* Nb2Sn (space group Cmmm): HISS+SOC calculated energy band gap 0.0 eV
* Ca₂GaSi₃ (space group Pmm2): PET-OMAD-S (machine-learned potential) lowest zone-centre optic mode frequency (negative when imaginary) 39.17 cm⁻¹
* ZrSnS₃Se (space group C2/m): PET-OMAD-S (machine-learned potential) mean atomic volume 24 A^3/atom
* Bi₃SbS₃Te₃ (space group Pm): MS-B86bl calculated energy band gap 0.5 eV
* Sn₂Pb₃Se₆ (space group C2), same cell size and shape as Sn₂Ge₃Se₆: HSE03 calculated energy band gap 0.0 eV
* Hf₂GeTiO₈ (space group Cmm2): PBEsol mean atomic volume 11 A^3/atom
* LaAl₂Si₂ (space group P-3m1), ε_biax = +1% in the (0001) plane: r2SCAN-L calculated energy band gap 0.0 eV
* Mg₂ZrSO₃ (space group Cm): PBEsol bulk modulus 97 GPa
* CoSn₂I₆ (space group C2/m): r2SCAN magnetic moment per atom 0.3 μB per atom
* Ir₄Cu₃ (space group R3): HSE06 (remark: without LO-TO splitting) highest Γ-point phonon frequency 226 cm⁻¹
* RuNbCN (space group Amm2): HSE06 calculated energy band gap 0.0 eV
* Zr₂PdN (space group R-3m), same cell size and shape as Ti₂PdN: r2SCAN basal-plane resistivity due to electron-phonon scattering at room temperature 20.53 μΩ cm, e-ph resistivity at room temperature (I ∥ c) 58.43 μΩ cm, λ_ep 0.535, electron mean free path λ (300 K) 4.954 nm